Simulation summary

compound; symmetry; theory; frequency of the strongest IR mode [cm-1]; integrated intensity of the strongest infrared absorption band [km/mol]; combined IR intensity of all vibrational modes [km/mol]; maximum polar-mode LO frequency ω_LO [cm-1]
TlSe-type TlS; -; r2SCAN+rVV10 and r2SCAN; 197; 353; 792; 274
CaCd2P2; P-3m1, no. 164; r²SCAN; 234; 1816; 2837; 309